crystal; space group; system; theory; highest phonon energy [meV]
alpha-YAl₃; -; -; r²SCAN; 41
Mg-Co-Ga compound Mg₃Co₂Ga₇; C2/c; -; GGA-PBEsol; 38
BaPdSb₂ (barium palladium antimonide); Cmcm; -; PBEsol + spin-orbit coupling; 22
BaSrAl₂Ge₂ (barium strontium aluminum germanide); P-3m1; -; r²SCAN; 44
Sc₄SeS₃; Cmmm; -; r²SCAN; 47
rocksalt MgS; Fm-3m; conduction electrons; PBEsol on HSE06 bands; 51
NbNiAs₂ (niobium nickel arsenide); Pnma; -; r²SCAN; 36
BaNi₂Ge (barium nickel germanide); Pmmn; -; r²SCAN; 36
wurtzite AlN; -; conduction electrons; PBEsol on HSE06 bands; 115
Sc-Zr-Zn compound Sc₅ZrZn₄; P4/mmm; -; r²SCAN; 31
Pd-Au-In compound Pd₅Au₂In; I4/mmm; -; PBEsol + spin-orbit coupling; 26
ScOsGe (scandium osmium germanide); P-62m; -; r²SCAN; 42
Ca₂Pd₃Ge (calcium palladium germanide); R-3m; -; r²SCAN; 30
SrNiGe2; Cmcm; -; r²SCAN; 30
Ca-Cu-Ga compound Ca₂Cu₂Ga; Immm; -; r²SCAN; 28
Ti₅Ge₃C; P6₃/mcm; -; r²SCAN; 87